Computed values

| formula | theory | remark | ΔE of reaction with adsorbates at infinite separation [eV] |
|---|---|---|---|
| CH2C(O)O* + O* → CHC(O)O* + OH* step on the (111) surface of Pt | optB88-vdW//rev-vdW-DF2 | not checked against measurements | 0.00 |